Computed values

compound; symmetry; method; result
Sc3IrSi3; Pnma; DFT-r2SCAN; "mean Sc Bader volume 11.3 Å3; mean Ir Bader volume 26.1 Å3; mean Si Bader volume 19.7 Å3"
Rb8Ru3O8; C2/m; r2SCAN+rVV10; net magnetic moment μ 0.11 μB/atom